Computed values

Rb3Mg2H7 [I4/mmm]
functional: r²SCAN
formation energy: -0.3 eV per atom

C12H13FO4 [P21]
functional: r2SCAN+rVV10
formation energy: -0.4 eV per atom

C13H14Cl2CoN2 [P21/m]
functional: r2SCAN+rVV10
formation energy: -0.2 eV per atom

cesium palladium technetium oxide CsPdTc₂O₈ [C2/m, #12]
functional: r²SCAN
formation energy: -1.5 eV per atom

MoOCl₄ (molybdenum oxytetrachloride) [P1̄, #2]
functional: r2SCAN+rVV10
formation energy: -1.3 eV per atom
experimental value: MoOCl4 (phase not stated): formation enthalpy = -153 kcal/mol (298 K)

Y2CoGa10 [I4/mmm]
functional: r²SCAN
formation energy: -0.4 eV per atom

rubidium terbium dysprosium telluride Rb₃Tb₂DyTe₆ [C2/m, #12]
functional: r2SCAN+rVV10
formation energy: -1.7 eV per atom

CaSnVF6 [P-31c]
functional: r2SCAN+U
formation energy: -3.1 eV per atom

cesium iridium hydride Cs₃IrH₆ [Fm3̄m, #225]
functional: r²SCAN
formation energy: -0.4 eV per atom

intermetallic Ag₂In [I4/mmm, #139]
functional: r²SCAN
formation energy: 0.0 eV per atom

Fr2PuO3 [Cmc21]
functional: r2SCAN+rVV10
formation energy: -2.4 eV per atom

scandium bismuth arsenide Sc₄BiAs₂ [Cmcm, #63]
functional: r²SCAN
formation energy: -1.2 eV per atom

hafnium platinum germanide HfPt₇Ge₂ [I4/mmm, #139]
functional: r²SCAN
formation energy: -0.7 eV per atom

barium platinum phosphide BaPt₃P₃ [Pm3̄n, #223]
functional: r²SCAN
formation energy: -0.9 eV per atom

Rb2YBiO4 [P2/m]
functional: r²SCAN
formation energy: -2.2 eV per atom

titanium silver carbide Ti₂AgC [P6₃/mmc, #194]
functional: r²SCAN
formation energy: -0.5 eV per atom

Mg3AuBi [P21/m]
functional: r²SCAN
formation energy: -0.3 eV per atom

HgAlTeI [P3m1]
functional: r2SCAN+rVV10
formation energy: -0.4 eV per atom

magnesium zinc palladium fluoride MgZnPdF₆ [P3̄1c, #163]
functional: r²SCAN
formation energy: -2.6 eV per atom

ZrTeS [P6₃mc, #186]
functional: r2SCAN+rVV10
formation energy: -1.4 eV per atom

Ac₄BCl₅ [Immm, #71]
functional: r2SCAN+rVV10
formation energy: -1.9 eV per atom

intermetallic Ca₂Zn₅Ga [Cmcm, #63]
functional: r²SCAN
formation energy: -0.3 eV per atom

cerium iridium silicide CeIr₂Si₂ [P4/nmm, #129]
functional: r²SCAN
formation energy: -1.1 eV per atom

intermetallic YNi₂In₂ [P4/nmm, #129]
functional: r²SCAN
formation energy: -0.3 eV per atom

intermetallic Rh₅InAl₄ [P4/mmm, #123]
functional: r²SCAN
formation energy: -1.0 eV per atom

Sc₃SBr₄Cl₃ [P3m1, #156]
functional: r2SCAN+rVV10
formation energy: -2.2 eV per atom

sodium cobalt chromium fluoride NaCoCrF₆ [P3̄1c, #163]
functional: r2SCAN+U
formation energy: -2.8 eV per atom

MnSiON [Pca2₁, #29]
functional: r²SCAN
formation energy: -1.1 eV per atom

Ca2Zn3InAl4 [P-4m2]
functional: r²SCAN
formation energy: -0.3 eV per atom

C₁₈H₁₄N₄O₆Zn [P1̄, #2]
functional: r2SCAN+rVV10
formation energy: -0.2 eV per atom

ytterbium palladium germanide Yb₂PdGe₆ [Cmce, #64]
functional: r²SCAN
formation energy: -0.5 eV per atom

LaY2Se3 [P-3m1]
functional: r2SCAN+rVV10
formation energy: -2.1 eV per atom